DFT results

Compound, Symmetry, Functional, Shear modulus G [GPa], Modulus of elasticity in tension [GPa]
monoclinic Nb6C5, #12, r2SCAN, 168, 412
PrZrN2, R-3m, r2SCAN, 129, 318